DFT results

rev-vdW-DF2//r²SCAN+rVV10 gives (2,4-dimethylpentadienyl)(ethylcyclopentadienyl)ruthenium adsorbed on a full inhibitor layer of aniline (bound by aniline → C6H6N* + ½ H2; 5.4 per nm²) on bare Cu(111) (1.48 nm² cell) (remark: not checked against measurements) a molecular E_ads, negative for exothermic adsorption of -0.46 eV. r²SCAN+rVV10 predicts that TiI4 adsorbed on a full inhibitor layer of butanethiol (bound by BuSH → C4H9S* + ½ H2; 5.6 per nm²) on clean (100) surface of TiN (cell footprint 1.78 nm²) (remark: not checked against measurements; its electronic state is in doubt; the reference layer relaxed to a lower form) has a molecular E_ads, negative for exothermic adsorption of -0.46 eV. rev-vdW-DF2//r²SCAN+rVV10 predicts that H2 adsorbed on non-crystalline HfO₂ (OH coverage 6.7 nm⁻²) carrying the O-Ru(dmpd)* fragment of O-H* + Ru(dmpd)2 → O-Ru(dmpd)* + Hdmpd (cell footprint 1.19 nm²) (remark: not checked against measurements; one patch of a glass that a learned potential made; the precursor's own reaction is doubtful) has a molecular E_ads, negative for exothermic adsorption of -0.33 eV. optB88-vdW//r²SCAN+rVV10 predicts that MoCl5 adsorbed on a full inhibitor layer of (dimethylamino)trimethylsilane (bound by SiMe3(NMe2) → SiC3H9* + C2H6N*; 1.2 per nm²), less one molecule per cell, on tungsten (110) surface with an ordered (2×1) oxygen adlayer in three-fold hollows at half-monolayer coverage (cell footprint 1.70 nm²) (remark: not checked against measurements) has a molecular E_ads, negative for exothermic adsorption of -3.05 eV.